1. wurtzite AlN (space group P63mc), Co on Al's site, charge -2, spin 1, about C1 symmetry, nucleus: N with 3 Al at 1.81 to 1.82 Å and 1 Co at 2.11 Å, 2.11 Å from the atom with the most spin: HSE06 ¹⁴N A-tensor eigenvalue of smallest magnitude 0.81 MHz, nitrogen-14 hyperfine interaction tensor eigenvalue with the middle absolute value 1.34 MHz, ¹⁴N hyperfine A-tensor eigenvalue with the largest absolute value 2.95 MHz, core spin-polarisation contribution to the ¹⁴N Fermi contact term -0.03 MHz
2. wurtzite gallium nitride (space group No. 186), boron–zinc defect pair (B_Ga–Zn_Ga), charge 0, spin 1/2, about C1 symmetry, nucleus: N with 4 Ga at 1.94 to 1.96 Å, 2.98 Å from the atom with the most spin: HSE06 ¹⁴N A-tensor eigenvalue of smallest magnitude 2.34 MHz, nitrogen-14 hyperfine interaction tensor eigenvalue with the middle absolute value 2.35 MHz, ¹⁴N hyperfine A-tensor eigenvalue with the largest absolute value 9.76 MHz, core spin-polarisation contribution to the ¹⁴N Fermi contact term -2.37 MHz